Rb2AgRhF6 (Fm-3m) was studied in HSE, where its computed Eg (direct) equals 3.847 eV.
Within HSE, tetragonal LaSeO (I4/mmm, No. 139) is found to have a computed Eg (direct) of 2.160 eV.